Calculated properties

Q: What does vdW-DF2 give for intermetallic CaAgCu<sub>4</sub> (space group F-43m)?
A: The theoretical band gap is 0.00 eV.

Task: estimate the HSE06 result for Ta<sub>3</sub>N<sub>2</sub>S (space group P6<sub>3</sub>/mmc) (remark: doubtful: it includes the strain energy of another functional's geometry).
Answer: formation energy -0.79 eV per atom

Q: What does r²SCAN give for Pt10SiGe (space group P-1)?
A: The lattice constant a is 4.882 Å, the lattice constant b is 5.506 Å and the lattice constant c is 7.375 Å.

Task: estimate the GFN1-xTB (tight binding) result for Ge<sub>7</sub>C (space group Amm2).
Answer: lowest optical phonon at the zone centre (negative if imaginary) -95.96 cm⁻¹

Task: estimate the AM05 result for silver aluminum silicide (AgAl<sub>4</sub>Si) (space group P4/mmm).
Answer: formation energy 0.07 eV per atom

Q: What does r²SCAN give for Cu4As (space group I4/m) (+2.4% uniaxial strain along [110], other dimensions held)?
A: The density of states within about 0.2 eV of the Fermi level is 0.294 states/eV per atom, the energy relative to the unstrained cell is 3.865 meV/atom and the uniaxial stress, positive in tension is 3.864 GPa.

Task: estimate the DD-r²SCANH+SOC result for indium niobium sulfide (In<sub>3</sub>NbS<sub>4</sub>) (space group I-43m).
Answer: theoretical band gap 2.66 eV

Task: estimate the LDA result for ordered In<sub>1.5</sub>Al<sub>0.5</sub>S<sub>3</sub> (space group Cm) (applied [100]–[010] shear of +1.2%) (remark: doubtful: the cells may differ in a second way, such as a distortion that only some of them made, so their differences needn't come from the stated change).
Answer: energy relative to the unstrained cell -0.340 meV/atom and shear stress 0.083 GPa

Q: What does LDA give for InAl<sub>2</sub>P<sub>2</sub>Bi (space group Cm)?
A: The elastic Debye temperature is 299.7 K.

Task: estimate the vdW-DF-C09 result for ordered GaP<sub>0.8</sub>Sb<sub>0.2</sub> (space group R3m) (6 GPa) (remark: doubtful: the gap is so narrow that the bands may be crossed or inverted).
Answer: theoretical smallest direct gap 0.043 eV

Q: What does r²SCAN give for intermetallic Zr<sub>2</sub>Bi (space group I4/mmm)?
A: The density is 9.077 g/cm³, the mean distance to the nearest neighbour is 2.990 Å, the lattice constant a is 4.209 Å, the lattice constant c is 16.17 Å and the mean distance from the Zr site to its first shell of neighbours is 3.218 Å.

Task: estimate the r²SCAN+D3(BJ)-ATM result for Ba<sub>2</sub>SbNbO<sub>6</sub> (space group C2/m) (remark: doubtful).
Answer: hole mass (harmonic mean over directions) 0.307 m_e

Task: estimate the DSH result for Cd<sub>3</sub>PBrI<sub>2</sub> (space group Pm).
Answer: theoretical smallest direct gap 2.877 eV

Q: What does PBEsol give for Mo2NbSb (space group P42/mmc) (remark: without LO-TO splitting)?
A: The highest zone-center phonon is 299 cm⁻¹.

Task: estimate the HSE03 result for ZrSi2C3 (space group Pmm2).
Answer: theoretical band gap 0.66 eV

Q: What does PET-OMAD-S (machine-learned potential) give for intermetallic Pd<sub>4</sub>Zn<sub>2</sub>GaSn (space group P4/mmm)?
A: The lowest optical phonon at the zone centre (negative if imaginary) is 84.29 cm⁻¹.